Computed values

Compound & Space group & System & Method & Remark & Result \\
\hline
cubic copper & Fm$\bar{3}$m, cubic & kink in the A-type step on the (111) surface, unreconstructed vicinal (15 13 23) surface, kink spacing 11.4 Å, terrace width 8.3 Å, Cu atom with coordination number 6 (cutoff 3.03 Å) & GGA-PBEsol & - & outward displacement from the bulk site (normal to the vicinal surface) -0.16 Å; mean change in its bond lengths from the bulk -2.8 %; centre of its occupied d states (relative to the Fermi level) -2.33 eV \\
amorphous HfO2 with 6.7 OH per nm² & - & C atom (bonded to 3 H and N; one of 3 alike) of intact adsorbed NMe3, coverage 0.84 per nm² & r2SCAN ΔSCF on r2SCAN+rVV10 geometries & not checked against measurements; one small patch, and a learned potential made the glass & core-level C 1s binding-energy shift (relative to C bonded to 3 H and N in gaseous NMe3) -0.91 eV; initial-state part of the C 1s shift (relative to C bonded to 3 H and N in gaseous NMe3) 0.52 eV; final-state (screening) part of the C 1s shift (relative to C bonded to 3 H and N in gaseous NMe3) -1.43 eV \\